Calculated properties

formula & space group & method & compression modulus [GPa] \\
\hline
ScPdB & Cmcm & DFT-r2SCAN & 155 \\
Fe4SiCl12F4 & F-43m & r2SCAN+U+rVV10 & 36 \\
Nb2Mn3Al & P6_3/mmc & DFT-r2SCAN & 113 \\
SrMnO2 & P6_3mc & DFT-r2SCAN & 92 \\
LiBa3RuNb4O15 & Cm & DFT-r2SCAN & 108 \\
Mn2WAl & Fm-3m & DFT-r2SCAN & 150 \\
Ho2OsAl3 & P6_3/mmc & DFT-r2SCAN & 117 \\
K2BaMgI6 & Cmc21 & DFT-r2SCAN & 11 \\
AlMo(BO3)2 & R32 & r2SCAN+U & 209 \\
cesium manganese bromide & P6_3/mmc & r2SCAN+U+rVV10 & 18 \\
Co7Ge3 & C2/m & DFT-r2SCAN & 191 \\
CoSn2 & I4/mcm & DFT-r2SCAN & 105 \\
α-NiMoO4 & C2/m & r2SCAN+U & 138 \\
TcNi2B2 & C2/m & DFT-r2SCAN & 287 \\
Ca2Cu2Si & C2/c & DFT-r2SCAN & 61 \\
CaAuAs & P6_3/mmc & r2SCAN+rVV10 & 72 \\
K5BaNb6O18 & P-3m1 & DFT-r2SCAN & 189 \\
Ti3ZnC2 MAX phase & - & DFT-r2SCAN & 155 \\
TaV3Al12 & P4_2/mnm & DFT-r2SCAN & 135 \\
Hf2Mn4Al3C3 & Cmcm & DFT-r2SCAN & 131 \\
TaNb7Mn16Sn8 & F-43m & DFT-r2SCAN & 101 \\
ZnZrN2 & I4_1/amd & DFT-r2SCAN & 179 \\
ThGaSi & P-6m2 & DFT-r2SCAN & 106 \\
MnNb15O11 & P4/mmm & DFT-r2SCAN & 215 \\